According to r2SCAN+rVV10, HfV₂Se₆ (C2/m, #12) has a worst-axis ρ0λ of 862 ×10⁻¹⁶ Ω m² and a current spin polarisation P of -32 %.
According to r²SCAN, ZrNi₂Zn (P6₃/mmc, #194) has a worst-axis ρ0λ of 11.8 ×10⁻¹⁶ Ω m².
At the r²SCAN level, Au5Zn2In (Cmmm) shows a worst-axis ρ0λ of 13.8 ×10⁻¹⁶ Ω m².
According to r²SCAN, La₅Ni₂Au (I4/mcm, #140) has a worst-axis ρ0λ of 25.6 ×10⁻¹⁶ Ω m² and a current spin polarisation P of 3 %.
At the r²SCAN level, ScPd₂Si (Cmcm, #63) shows a worst-axis ρ0λ of 29.6 ×10⁻¹⁶ Ω m².
According to r²SCAN, LaAuGe₃ (Cmcm, #63) has a worst-axis ρ0λ of 37.8 ×10⁻¹⁶ Ω m².
According to r²SCAN, BaPd₂BiAs (P2₁/m, #11) has a worst-axis ρ0λ of 92.2 ×10⁻¹⁶ Ω m².
At the r²SCAN level, Y₃Rh₂AuZn₃ (P-62m, #189) shows a worst-axis ρ0λ of 35.6 ×10⁻¹⁶ Ω m².
At the r²SCAN level, YRh₃H₆ (R32, #155) shows a worst-axis ρ0λ of 12.1 ×10⁻¹⁶ Ω m².
According to r²SCAN, Sc₁₀Ga₃Sb₃ (P-62m, #189) has a worst-axis ρ0λ of 58.3 ×10⁻¹⁶ Ω m² and a current spin polarisation P of 12 %.
At the r²SCAN level, Zr₂AlSn (P2₁/m, #11) shows a worst-axis ρ0λ of 33.7 ×10⁻¹⁶ Ω m².
According to r²SCAN, VW₂MoCr (P2₁/m, #11) has a worst-axis ρ0λ of 10.4 ×10⁻¹⁶ Ω m².
According to r²SCAN, Ni4Pt2Ga (P1) has a worst-axis ρ0λ of 19.3 ×10⁻¹⁶ Ω m² and a current spin polarisation P of 79 %.
According to r²SCAN, CaMg₄Ga₂ (P4₂/mnm, #136) has a worst-axis ρ0λ of 23.6 ×10⁻¹⁶ Ω m².
At the r²SCAN level, Ca₃Pd₂Au₂Ge₄ (Immm, #71) shows a worst-axis ρ0λ of 27.1 ×10⁻¹⁶ Ω m².
At the r²SCAN level, Ag₁₄InSb (Amm2, #38) shows a worst-axis ρ0λ of 18.9 ×10⁻¹⁶ Ω m².
At the r2SCAN+rVV10 level, Sr6IrBi2 (P-62m) shows a worst-axis ρ0λ of 347 ×10⁻¹⁶ Ω m².
At the r²SCAN level, β-Ta (P-42₁m, #113) shows a worst-axis ρ0λ of 32.6 ×10⁻¹⁶ Ω m².
At the r2SCAN+rVV10 level, MnCr₄Te₈ (R-3m, #166) shows a worst-axis ρ0λ of 69.8 ×10⁻¹⁶ Ω m² and a current spin polarisation P of 17 %.
According to r²SCAN, LaRhTl (P-62m, #189) has a worst-axis ρ0λ of 23.2 ×10⁻¹⁶ Ω m².
At the r²SCAN level, Pd₄CuAu (P4/mmm, #123) shows a worst-axis ρ0λ of 10.2 ×10⁻¹⁶ Ω m².
At the r²SCAN level, CaCu₉Al₄ (I4/mcm, #140) shows a worst-axis ρ0λ of 15.0 ×10⁻¹⁶ Ω m².
According to r²SCAN, ZrWIr₆ (P-6m2, #187) has a worst-axis ρ0λ of 14.7 ×10⁻¹⁶ Ω m².
According to r²SCAN, Pd₃Sn₂Te₂ (P2₁/c, #14) has a worst-axis ρ0λ of 37.6 ×10⁻¹⁶ Ω m².